{"formula": "ZnGePAs", "sg": "R3m", "xc": "r2SCAN+SOC", "atomic volume [Å³ per atom]": 21}
{"formula": "Hf6NiGa2", "sg": "P-62m", "xc": "BEEF-vdW", "atomic volume [Å³ per atom]": 19}
{"formula": "Sr3Cr2O6", "sg": "I4/mmm", "xc": "r2SCAN+rVV10", "atomic volume [Å³ per atom]": 13}
{"formula": "ordered Ba0.5Sr1.5MgSb2", "sg": "Cm", "xc": "HISS", "atomic volume [Å³ per atom]": 35}
{"formula": "CaPbSe2", "sg": "P4/mmm", "xc": "PBEsol", "atomic volume [Å³ per atom]": 27}
{"formula": "BaSr2MgSi2O8", "sg": "P-3m1", "xc": "r2SCAN+rVV10", "atomic volume [Å³ per atom]": 13}
{"formula": "L12 PtNi3", "sg": "Pm-3m", "xc": "LDA", "atomic volume [Å³ per atom]": 11}
{"formula": "AgCuGa2Te3S", "sg": "Cm", "xc": "PET-MAD-S 1.6+D3(BJ) (machine-learned potential)", "atomic volume [Å³ per atom]": 26}